Calculated properties

According to r²SCAN, KLi6IrO6 (space group R-3m) has an avg. Bader charge (K) of 0.81 e, an avg. Bader charge (Li) of 0.88 e, an avg. Bader charge (Ir) of 2.00 e and an avg. Bader charge (O) of -1.35 e.

At the r²SCAN level, Pd2Pt2Sn (space group C2/m) shows an avg. Bader charge (Pd) of -0.11 e, an avg. Bader charge (Pt) of -0.42 e and an avg. Bader charge (Sn) of 1.06 e.

At the r²SCAN level, Cu2Au5In (space group I4/mmm) shows an avg. Bader charge (Cu) of 0.33 e, an avg. Bader charge (Au) of -0.29 e and an avg. Bader charge (In) of 0.78 e.

According to r2SCAN+rVV10, C22H20N4O6 (space group P-1) has an avg. Bader charge (C) of 0.41 e, an avg. Bader charge (H) of 0.18 e, an avg. Bader charge (O) of -1.25 e and an avg. Bader charge (N) of -1.32 e.

At the r²SCAN level, YAl4 (space group Imma) shows an avg. Bader charge (Y) of 1.39 e and an avg. Bader charge (Al) of -0.35 e.

According to r2SCAN+rVV10, CdHfCl6 (space group P-31c) has an avg. Bader charge (Cd) of 1.23 e, an avg. Bader charge (Hf) of 2.51 e and an avg. Bader charge (Cl) of -0.62 e.

According to r²SCAN, Zr6RuIr (space group I4/mmm) has an avg. Bader charge (Zr) of 0.62 e, an avg. Bader charge (Ru) of -1.55 e and an avg. Bader charge (Ir) of -2.14 e.

According to r2SCAN+rVV10, Gd2PCl2 (space group P-3m1) has an avg. Bader charge (Gd) of 1.74 e, an avg. Bader charge (P) of -1.92 e and an avg. Bader charge (Cl) of -0.78 e.

At the r²SCAN level, La4Mg3Ni2 (space group P2/m) shows an avg. Bader charge (La) of 0.90 e, an avg. Bader charge (Mg) of -0.16 e and an avg. Bader charge (Ni) of -1.57 e.

At the r²SCAN level, xenotime YbPO4 shows an avg. Bader charge (Yb) of 2.29 e, an avg. Bader charge (P) of 3.89 e and an avg. Bader charge (O) of -1.54 e.

At the r²SCAN level, Ag4Zn2Al5 (space group C2/m) shows an avg. Bader charge (Ag) of -1.11 e, an avg. Bader charge (Zn) of -0.19 e and an avg. Bader charge (Al) of 0.96 e.

At the r²SCAN level, LiErSe2 (space group R-3m) shows an avg. Bader charge (Li) of 0.91 e, an avg. Bader charge (Er) of 1.90 e and an avg. Bader charge (Se) of -1.40 e.

According to r²SCAN, AgNbF6 (space group C2/m) has an avg. Bader charge (Ag) of 0.88 e, an avg. Bader charge (Nb) of 3.16 e and an avg. Bader charge (F) of -0.67 e.

According to r²SCAN, Y2Rh3PdGe4 (space group P-4m2) has an avg. Bader charge (Y) of 1.79 e, an avg. Bader charge (Rh) of -0.99 e, an avg. Bader charge (Pd) of -0.60 e and an avg. Bader charge (Ge) of 0.00 e.

According to r2SCAN+U+rVV10, K2CoBr6 (space group R-3m) has an avg. Bader charge (K) of 0.87 e, an avg. Bader charge (Co) of 1.08 e and an avg. Bader charge (Br) of -0.47 e.

According to r²SCAN, Na2BaPtH8 (space group P-3m1) has an avg. Bader charge (Na) of 0.84 e, an avg. Bader charge (Ba) of 1.53 e, an avg. Bader charge (Pt) of 0.01 e and an avg. Bader charge (H) of -0.40 e.

According to r2SCAN+U+rVV10, Mn2IBr2F (space group P3m1) has an avg. Bader charge (Mn) of 1.38 e, an avg. Bader charge (I) of -0.56 e, an avg. Bader charge (Br) of -0.68 e and an avg. Bader charge (F) of -0.86 e.

At the r²SCAN level, Ca3Cu6As5 (space group Pmmn) shows an avg. Bader charge (Ca) of 1.42 e, an avg. Bader charge (Cu) of 0.06 e and an avg. Bader charge (As) of -0.92 e.

At the r²SCAN level, RbBe2B2O4(BO3) (space group Pmn21) shows an avg. Bader charge (Rb) of 0.89 e, an avg. Bader charge (Be) of 1.77 e, an avg. Bader charge (B) of 2.43 e and an avg. Bader charge (O) of -1.67 e.

At the r²SCAN level, NiAs-type MnSe (space group P63/mmc) shows an avg. Bader charge (Mn) of 1.16 e and an avg. Bader charge (Se) of -1.16 e.

According to r²SCAN, Y6As3PSe2 (space group C2/m) has an avg. Bader charge (Y) of 1.80 e, an avg. Bader charge (As) of -1.92 e, an avg. Bader charge (P) of -2.00 e and an avg. Bader charge (Se) of -1.52 e.

At the r2SCAN+rVV10 level, C13H12Cl2O5 (space group P21) shows an avg. Bader charge (C) of 0.33 e, an avg. Bader charge (H) of 0.18 e, an avg. Bader charge (O) of -1.19 e and an avg. Bader charge (Cl) of -0.26 e.

At the r²SCAN level, HfZr2NiRh2Al3 (space group Amm2) shows an avg. Bader charge (Hf) of 1.60 e, an avg. Bader charge (Zr) of 1.57 e, an avg. Bader charge (Ni) of -3.01 e, an avg. Bader charge (Rh) of -2.53 e and an avg. Bader charge (Al) of 1.11 e.

At the r²SCAN level, Ir2InGa2 (space group I4/mmm) shows an avg. Bader charge (Ir) of -1.04 e, an avg. Bader charge (In) of 0.83 e and an avg. Bader charge (Ga) of 0.63 e.

At the r²SCAN level, MgRhIn4 (space group I4/mcm) shows an avg. Bader charge (Mg) of 1.55 e, an avg. Bader charge (Rh) of -1.40 e and an avg. Bader charge (In) of -0.04 e.

At the r2SCAN+rVV10 level, C7H5NO5 (space group P-1) shows an avg. Bader charge (C) of 0.38 e, an avg. Bader charge (H) of 0.34 e, an avg. Bader charge (O) of -0.93 e and an avg. Bader charge (N) of 0.34 e.

According to r²SCAN, Th3Ni5 (space group P-62m) has an avg. Bader charge (Th) of 1.41 e and an avg. Bader charge (Ni) of -0.85 e.

According to r²SCAN, Li2MnPuSe4 (space group P2/m) has an avg. Bader charge (Li) of 0.90 e, an avg. Bader charge (Mn) of 1.21 e, an avg. Bader charge (Pu) of 1.80 e and an avg. Bader charge (Se) of -1.20 e.

At the r2SCAN+rVV10 level, RbBiCl4 (space group C2/c) shows an avg. Bader charge (Rb) of 0.89 e, an avg. Bader charge (Bi) of 1.75 e and an avg. Bader charge (Cl) of -0.66 e.

At the r²SCAN level, La2Cu4Zn3Al (space group P-4m2) shows an avg. Bader charge (La) of 1.49 e, an avg. Bader charge (Cu) of -0.80 e, an avg. Bader charge (Zn) of -0.22 e and an avg. Bader charge (Al) of 0.87 e.

According to r²SCAN, Y4(Te4O10)(SO4)4 (space group P-1) has an avg. Bader charge (Y) of 2.38 e, an avg. Bader charge (Te) of 2.42 e, an avg. Bader charge (S) of 4.14 e and an avg. Bader charge (O) of -1.37 e.

At the r²SCAN level, Zr3Ti2Al3 (space group P63/mcm) shows an avg. Bader charge (Zr) of 0.89 e, an avg. Bader charge (Ti) of 0.83 e and an avg. Bader charge (Al) of -1.45 e.